Simulation summary

Formula; Space group; Theory; G_VRH [GPa]; E_VRH [GPa]; Voigt-Reuss-Hill Poisson ratio ν_VRH; Longitudinal acoustic velocity (polycrystalline average) [km/s]; Polycrystalline shear wave velocity [km/s]; Debye temperature from elastic constants [K]
InGaBi2; C2/m; SevenNet-0 (machine-learned potential); 6.85; 19.27; 0.406; 2.249; 0.895; 98.00